{"formula": "In₄Al₃Sb₇", "sg": "Imm2", "case": "cadmium on the indium site (Cd_In) (site 2 of 2), 1 in 8", "xc": "DFT (r2SCAN)", "unit-cell parameter a [Å]": 4.494, "cell parameter along the b axis [Å]": 31.67, "c-axis lattice parameter [Å]": 6.386, "avg. dopant–NN distance (4 neighbors) [Å]": 2.793, "change in cell volume per atom [%]": -0.299}
{"formula": "Ca₃STe₂", "sg": "P-3m1", "case": "(11-20)-oriented surface, 4.3 Å film", "xc": "SCAN+rVV10", "E_vac − E_VBM [eV]": 5.1}
{"formula": "BaGa3Al4", "sg": "P4/mmm", "case": "neutral H interstitial, 32-atom cell, from the pure elements", "xc": "DFT (r2SCAN)", "formation energy E_f [eV]": 0.6}
{"formula": "AgH₃NBr", "sg": "P2₁/m", "case": "lead on the silver site (Pb_Ag), 1 in 8", "xc": "revTPSS", "remark": "doubtful: it includes the strain energy of another functional's geometry", "energy of substitution [eV]": 0.3}
{"formula": "Au3F8", "sg": "P21/c", "xc": "rVV10", "D(E) averaged from about 0.4 eV below to about 0.4 eV above EF [states/eV per atom]": 0.274}
{"formula": "YHf4Ru5", "sg": "P4/mmm", "xc": "DFT (r2SCAN)", "enthalpy of formation [eV per atom]": -0.8}
{"formula": "TiNi4", "sg": "I4/m", "case": "(110) surface, 4.0 Å film", "xc": "HSE12s", "D(E) averaged from about 0.2 eV below to about 0.2 eV above EF [states/eV per atom]": 0.483}
{"formula": "Pd2Au3Cu", "sg": "C2/m", "case": "neutral Au-on-Pd antisite (site 3 of 3), 36-atom cell", "xc": "DFT (r2SCAN)", "D(E) averaged from about 0.4 eV below to about 0.4 eV above EF [states/eV per atom]": 0.377}
{"formula": "RbYIn₂I₆", "sg": "R3", "xc": "DFT (r2SCAN)", "elastic stiffness constant C33 [GPa]": 11.28, "elastic stiffness constant C44 [GPa]": 4.60, "ν_VRH": 0.422, "polycrystalline longitudinal sound velocity [km/s]": 1.833, "S-wave velocity of the polycrystalline material [km/s]": 0.672, "θD from elastic constants [K]": 62.35}
{"formula": "Ga₆Sn", "sg": "P4/nbm", "case": "(101)-oriented surface, 9.4 Å film", "xc": "HSE03", "remark": "doubtful: it includes the strain energy of another functional's geometry", "surface energy γ [J m-2]": 0.5}
{"formula": "BaMgZnGa2", "sg": "I-4m2", "case": "(100) surface, 4.5 Å film", "xc": "PET-MAD-S 1.6 (machine-learned potential)", "surface energy γ [J m-2]": 0.8}
{"formula": "TaNbPd", "sg": "P4/nmm", "xc": "r2SCAN+SOC", "D(E) averaged from about 0.2 eV below to about 0.2 eV above EF [states/eV per atom]": 0.735}
{"formula": "NbCo4Ni", "sg": "F-43m", "case": "neutral Nb-on-Ni antisite, 24-atom cell", "xc": "AM05", "D(E) averaged from about 0.4 eV below to about 0.4 eV above EF [states/eV per atom]": 1.504, "spin polarisation near the Fermi level [%]": -37.80, "largest on-site spin moment [μ_B]": 0.890}
{"formula": "LaIr2Ga2", "sg": "I4/mmm", "case": "Pb substituting for Ga, 1 in 10", "xc": "DFT (r2SCAN)", "unit-cell parameter a [Å]": 4.324, "c-axis lattice parameter [Å]": 10.32, "avg. dopant–NN distance (5 neighbors) [Å]": 2.695, "change in cell volume per atom [%]": 2.479}
{"formula": "Pt₉ZnIn₂", "sg": "P4/mmm", "case": "gold on the platinum site (Au_Pt) (site 1 of 4), 1 in 18", "xc": "DFT (PBEsol)", "unit-cell parameter a [Å]": 3.976, "c-axis lattice parameter [Å]": 11.80, "avg. dopant–NN distance (12 neighbors) [Å]": 2.770, "change in cell volume per atom [%]": 0.539}
{"formula": "ZrSeTe", "sg": "C2/m", "case": "2D sheet, 2 layers", "xc": "rev-vdW-DF2", "calculated energy gap [eV]": 0.0}